Simulation summary

A surface Co atom (bonded to H and 9 Co; level with the adsorbate-free surface's top heavy atom; one of 2 alike) beside the adsorbed product of the step B2H6 → H* + B2H5* (B2H6 dissociates at its B-H bond) on Co(0001) (clean surface) (coverage 1.19 per nm²) was studied in PBEsol ΔSCF on r2SCAN+rVV10 geometries (remark: its lab check passed, but had no case like this; the product may have lower forms; about the mean of a spin-split line), where its Co 2p3/2 chemical shift referenced to the substrate's own Co 2p3/2 line equals -0.17 eV.
A Co atom (in C11H10Co2O5; bonded to 4 C and Co, and to Ir of the surface) of the adsorbed product of the step CCTBA → CO* + C11H10Co2O5* (CCTBA dissociates at its Co-C bond) on Ir(111) (clean surface) (coverage 0.98 per nm²) was studied in RPBE ΔSCF on r2SCAN+rVV10 geometries (remark: not checked against measurements; the product may have lower forms; less sure for a transition metal in a compound), where its core-level Co 2p3/2 binding-energy shift (relative to Co bonded to 5 C and Co in gaseous CCTBA, after adding the adsorbate-free surface's work function) equals -2.73 eV.
Within HSE06 ΔSCF on r2SCAN+rVV10 geometries, a Co atom (bonded to 5 C and Co; one of 2 alike) of intact adsorbed dicobalt hexacarbonyl tert-butylacetylene on hydroxylated monoclinic HfO<sub>2</sub>(-111) surface (2.3 terminal OH/nm², 2.3 bridging OH/nm²) (coverage 0.76 per nm²) (remark: not checked against measurements; less sure, as electrons probably drifted into a level that the hole pulls down; less sure for a transition metal in a compound) is found to have a core-level Co 2p3/2 binding-energy shift (relative to Co bonded to 5 C and Co in gaseous CCTBA) of -0.25 eV.
A Co atom (in C5H5Co; bonded to 5 C, and to 4 Al of the surface) of the adsorbed product of the step CoCp2 → Co(C5H5)* + C5H5* on Al(111) (clean surface) (coverage 0.91 per nm²) was studied in PBEsol ΔSCF on r2SCAN+rVV10 geometries (remark: not checked against measurements; the product may have lower forms; less sure for a transition metal in a compound), where its core-level Co 2p3/2 binding-energy shift (relative to Co bonded to 7 C in gaseous CoCp(CO)2, after adding the adsorbate-free surface's work function) equals -3.80 eV.
Within r2SCAN ΔSCF on r2SCAN+rVV10 geometries, a surface Co atom (bonded to 7 Si, and to Si of the adsorbate; 0.5 Å below the adsorbate-free surface's top heavy atom) beside intact adsorbed SiH3 on bare CoSi2(111), ending in a Si-Co-Si trilayer (coverage 0.91 per nm²) (remark: its lab check passed, but had no case like this) is found to have a Co 2p3/2 chemical shift referenced to the substrate's own Co 2p3/2 line of 0.18 eV, a Co 2p3/2 BE shift from the substrate line (initial-state part only) of 0.24 eV and a final-state contribution to the Co 2p3/2 core-level shift relative to the substrate peak of -0.06 eV.